First-principles data

With PBE, we obtain for rhombohedral ScCdInO<sub>4</sub> (R3m) (-2% (11-20) biaxial strain) (remark: doubtful) a directionally averaged hole effective mass (harmonic mean) of 1.732 m₀.